Computed values

Within PET-OMAD-S+D3(BJ) (machine-learned potential), hexagonal RbInPH [P6_3mc, #186] is found to have a bulk modulus B0 of 35 GPa.